Computed values

PW6B95-D3(BJ)//ωB97X-D3(BJ) gives the product complex of the gas-phase reaction Hf(MeCp)2(CH3)2 + SiH(NH2)3 → HfH(MeCp)(CH3)2 + Si(NH2)3(cyclo[C(CH3)CHCHCHCH]) (singlet; second reactant: a molecular model of a hydride on nitride; surface modeled: silicon nitride) (remark: not checked against measurements) an enthalpy at 298 K with respect to the infinitely separated reactants of 99.4 kJ mol⁻¹.

ωB97M-V//ωB97X-D3(BJ) predicts that the reactant complex of the gas-phase ligand exchange Co(acac)2 + AlH(CH3)2 → CoH(acac) + Al(acac)(CH3)2 (quartet; acac: acetylacetonate) (remark: not checked against measurements) has an enthalpy at 298 K with respect to the infinitely separated reactants of -98.5 kJ mol⁻¹.

r2SCAN-D4//ωB97X-D3(BJ) gives the product complex for the gas-phase ligand-exchange reaction Hf(CH₃O)₂(CH₃)₂ + Al(CH₃)₃ → Hf(CH₃O)(CH₃)₃ + Al(CH₃O)(CH₃)₂ (total electron spin 0) (remark: not checked against measurements) an enthalpy at 298 K with respect to the infinitely separated reactants of -133.6 kJ mol⁻¹.

ωB97M-V//ωB97X-D3(BJ) gives the reactant complex of the gas-phase ligand exchange Ni(CH2CHCH2)Cp + Al(C2H5)3 → Ni(C2H5)Cp + Al(CH2CHCH2)(C2H5)2 (total electron spin 0) (remark: not checked against measurements) an enthalpy at 298 K with respect to the infinitely separated reactants of -39.3 kJ mol⁻¹.

ωB97M-V//ωB97X-D3(BJ) predicts that the product complex of the gas-phase protolysis Cu(hfac)(vtms) + HI → Cu(vtms)I + Hhfac (singlet; Hhfac: hexafluoroacetylacetone (enol), hfac: hexafluoroacetylacetonate, vtms: vinyltrimethylsilane, SiC5H12) (remark: not checked against measurements) has an enthalpy at 298 K with respect to the infinitely separated reactants of -40.9 kJ mol⁻¹.

PBE0-D3(BJ)//ωB97X-D3(BJ) predicts that the reactant complex of the gas-phase abstraction Ru(CH2CHCHCH2)(PhEt) + F → Ru(cyclo[C(CHCH3)CHCHCHCHCH])(CH2CHCHCH2) + HF (doublet; PhEt: ethylbenzene) (remark: not checked against measurements) has an enthalpy at 298 K with respect to the infinitely separated reactants of -233.9 kJ mol⁻¹.

ωB97M-V//ωB97X-D3(BJ) gives the reactant complex of the gas-phase protolysis BCl2NH2 + NH3 → BCl(NH2)2 + HCl (singlet) (remark: not checked against measurements) an enthalpy at 298 K with respect to the infinitely separated reactants of -35.6 kJ mol⁻¹.

PW6B95-D3(BJ)//ωB97X-D3(BJ) predicts that an intermediate of the gas-phase ligand exchange Rh(acac)(cod) + AlCl3 → Rh(cod)Cl + Al(acac)Cl2 (singlet, with both the old and the new bonds; acac: acetylacetonate, cod: 1,5-cyclooctadiene) (remark: not checked against measurements) has an enthalpy at 298 K with respect to the infinitely separated reactants of -164.7 kJ mol⁻¹.

PW6B95-D3(BJ)//ωB97X-D3(BJ) predicts that the reactant complex of the gas-phase abstraction Co(tmeda)Cl2 + O → Co(CH3N(CH2)CH2CH2N(CH3)CH3)Cl2 + OH (quartet; tmeda: tetramethylethylenediamine) (remark: not checked against measurements) has an enthalpy at 298 K with respect to the infinitely separated reactants of -127.7 kJ mol⁻¹.

PW6B95-D3(BJ)//ωB97X-D3(BJ) predicts that the product complex of the gas-phase protolysis RuF5 + HI → RuF4I + HF (quartet) (remark: not checked against measurements) has an enthalpy at 298 K with respect to the infinitely separated reactants of -143.9 kJ mol⁻¹.

ωB97M-V//ωB97X-D3(BJ) predicts that the reactant complex of the gas-phase ligand exchange Ti(N(CH3)2)3Cp + AlH3 → TiH(N(CH3)2)3 + AlH2Cp (total electron spin 0) (remark: not checked against measurements) has an enthalpy at 298 K with respect to the infinitely separated reactants of -126.9 kJ mol⁻¹.

PBE0-D3(BJ)//ωB97X-D3(BJ) gives the reactant complex of the gas-phase oxidative addition CuCp + HI → CuHCpI (singlet) (remark: not checked against measurements) an enthalpy at 298 K with respect to the infinitely separated reactants of -93.1 kJ mol⁻¹.